Simulation summary

Crystal  System  Functional  Remark  Nuclear quadrupole coupling constant C_Q of ⁷¹Ga [MHz]
reduced-density amorphous InGaZnO4 (ρ = 5.53 g cm⁻³)  Ga atom (bonded to 4 O at 1.80 to 1.91 Å) (the lower in coupling of 2 such), non-defective cell, melt-quench realization 5  r2SCAN with semicore states  such values missed their lab check; a learned potential made the glass  19.9